DFT results

According to r2SCAN, SrCaPd$_2$Ga (P2, no. 3) ((2+2) SL) has a Sr–neighbour distance averaged over the 15 closest atoms of 3.452 Å and a Ca–neighbour distance averaged over the 15 closest atoms of 3.426 Å.